Computed values

Crystal  Symmetry  System  Method  Remark  Result  measured
rutile-type iron(II) fluoride  -  -  revPBE+D3  D3 may have made this false  local spin moment on Fe 3.32 μ_B  ordered moment = 4 μB (for Fe, 23 K)
Th$_7$Rh$_3$  No. 186  -  RPBE  -  magnetic moment per atom 0.00 μB per atom  -
Cs$_2$MgSn$_3$Se$_8$  No. 19  lattice parameters and atomic positions from r2SCAN+rVV10  HSE  it relaxed far from the starting structure  calculated band-gap energy 2.15 eV  band gap = 1.92 eV (orthorhombic)
BiMn$_2$O$_5$  No. 55  -  vdW-DF3-opt2  -  calculated E$_g$^dir 0.75 eV  band gap = 1.2 eV (approximate value)